{"formula": "orthorhombic La2Cu3Ga", "sg": "Fmmm", "xc": "vdW-DF2", "remark": "doubtful: it includes the strain energy of another functional's geometry", "formation energy [eV/atom]": -0.38}
{"formula": "tetragonal Zr3Fe2Cu", "sg": "P4/mmm", "xc": "r²SCAN", "formation energy [eV/atom]": -0.03}
{"formula": "tetragonal ordered Hf0.5Ti0.5IrNi2Ge2", "sg": "I4mm", "xc": "optPBE-vdW", "formation energy [eV/atom]": -0.35}
{"formula": "monoclinic ordered Cd0.25Hg0.25Mg0.5S0.25Se0.75", "sg": "Cm", "xc": "rSCAN", "remark": "doubtful: it includes the strain energy of another functional's geometry", "formation energy [eV/atom]": -0.99}
{"formula": "tetragonal Sr2Pt4Zn3Al", "sg": "P-4m2", "xc": "DFT-LDA", "formation energy [eV/atom]": -0.75}
{"formula": "monoclinic Mo3VTeSSe6", "sg": "Pm", "xc": "rev-vdW-DF2", "formation energy [eV/atom]": -0.67}
{"formula": "orthorhombic Ca2PtO4", "sg": "Pbam", "xc": "r²SCAN", "formation energy [eV/atom]": -2.21}
{"formula": "monoclinic Ag2IrCu21", "sg": "P2/m", "xc": "PET-MAD-S 1.6 (machine-learned potential)", "formation energy [eV/atom]": 0.06}
{"formula": "rhombohedral Zr3TaC2N2", "sg": "R-3m", "xc": "GGA-PBEsol", "formation energy [eV/atom]": -1.41}
{"formula": "orthorhombic Sr2Au2Al", "sg": "Fdd2", "xc": "GGA-PBEsol", "formation energy [eV/atom]": -0.64}
{"formula": "In2Ga2AlAs5", "sg": "I-4m2", "xc": "vdW-DF3-opt1", "remark": "doubtful: it includes the strain energy of another functional's geometry", "formation energy [eV/atom]": -0.28}
{"formula": "Sr4IrAu", "sg": "P4/mmm", "xc": "optPBE-vdW", "remark": "doubtful: it includes the strain energy of another functional's geometry", "formation energy [eV/atom]": -0.46}
{"formula": "tetragonal Nb5W2", "sg": "I4/mmm", "xc": "HSE", "remark": "doubtful: it includes the strain energy of another functional's geometry", "formation energy [eV/atom]": -0.01}
{"formula": "orthorhombic Ti3Ta", "sg": "Imm2", "xc": "GGA-PBEsol", "formation energy [eV/atom]": 0.07}
{"formula": "monoclinic FePd4Co2Pt2", "sg": "C2/m", "xc": "MACE-MPA-0 (machine-learned potential)", "formation energy [eV/atom]": -0.03}
{"formula": "cubic Ti12ZnSn3", "sg": "Im-3m", "xc": "MACE-MPA-0 (machine-learned potential)", "formation energy [eV/atom]": -0.24}
{"formula": "tetragonal CoAl3", "sg": "P42/mnm", "xc": "r²SCAN", "formation energy [eV/atom]": -0.35, "expt.": "CoAl3 (phase not stated): formation enthalpy = -36.4 kcal/mol (298 K)"}
{"formula": "trigonal Zr3TaW8", "sg": "P3m1", "xc": "HSE", "formation energy [eV/atom]": -0.07}
{"formula": "hexagonal ZrCu2Ga", "sg": "P63/mmc", "xc": "PET-OMat-S (machine-learned potential)", "formation energy [eV/atom]": -0.33}
{"formula": "tetragonal YGe", "sg": "I41/amd", "xc": "DFT-LDA", "remark": "doubtful: it includes the strain energy of another functional's geometry", "formation energy [eV/atom]": -0.95}
{"formula": "rhombohedral Ti8Ta6Al", "sg": "R-3", "xc": "PET-MAD-S 1.6 (machine-learned potential)", "formation energy [eV/atom]": 0.00}
{"formula": "orthorhombic Zn2BiSbN4", "sg": "Pmn21", "xc": "MACE-MPA-0+D3(BJ) (machine-learned potential)", "formation energy [eV/atom]": 0.17}
{"formula": "HfTi5Rh8In2", "sg": "P2/m", "xc": "GGA-PBEsol", "formation energy [eV/atom]": -0.73}
{"formula": "AgGaSe2O8", "sg": "C2/m", "xc": "HSE", "formation energy [eV/atom]": -0.85}